DFT results

We ran HSE06 hybrid DFT on a Si vacancy near the interface of Si2N2O on Si(001) (5.2 Å into the Si from interface 1, at a site bonded to 4 Si) (remark: one site in one model; one charge is only metastable; a nearby site is lower; a lower state of another sort isn't counted; this method missed its lab check) and found that its charge transition level above the Si VBM for -1 → -2, at the fixed geometry of the initial charge state is 1.49 eV, its Franck-Condon relaxation energy in charge state -2 after the vertical transition from -1 is 0.34 eV, its charge transition level above the Si VBM for -2 → -1, at the fixed geometry of the initial charge state is 0.81 eV, its Franck-Condon relaxation energy in charge state -1 after the vertical transition from -2 is 0.33 eV and its offset ΔQ of the potential energy minima in the configuration coordinate diagram, -1/-2 is 4.9 amu^½ Å. We ran HSE06 hybrid DFT on a silicon vacancy close to the Si(001)/Si4O5N2 interface (depth 3.3 Å in Si (interface 2), site coordinated by 4 Si) (remark: one site in one model; includes a wider rearrangement of the stack; the carrier is trapped on other atoms nearby; its rebonding leaves an atom further out short of a bond; not converged with the cell's size; a broken-symmetry spin state; this method missed its lab check) and found that its charge transition level above the Si VBM for 0 → +1, at the fixed geometry of the initial charge state is 0.09 eV, its Franck-Condon relaxation energy in charge state +1 after the vertical transition from 0 is 0.25 eV and its offset ΔQ of the potential energy minima in the configuration coordinate diagram, +1/0 is 2.1 amu^½ Å.